4H-silicon carbide, (F_i–Mg_Si) defect complex, 4H polytype, charge 0, spin 1/2, on the quasi-cubic site of Si, about Cs symmetry, nucleus: Si with 4 C at 1.86 to 1.93 Å and 1 Mg at 2.64 Å, 1.86 Å from the atom with the most spin by DD-PBE0 on HSE06 geometries => integrated spin magnetization in the atom's Voronoi volume 0.013 electrons
ferroelectric orthorhombic hafnium oxide, (La_Hf–F_O) defect complex, charge +1, spin 1/2, on the O site with 3 Hf at a mean 2.10 Å, about C1 symmetry, nucleus: Hf with 7 O at 2.01 to 2.33 Å, 2.09 Å from the atom with the most spin by HSE06 hybrid DFT (remark: a lower, rearranged state exists; the electron may be partly the host's own) => integrated spin magnetization in the atom's Voronoi volume -0.011 electrons, atomic s spin population ρs (PAW sphere) -0.001 electrons, PAW-sphere p spin population of the atom -0.001 electrons, integrated d spin density inside the atomic PAW sphere -0.011 electrons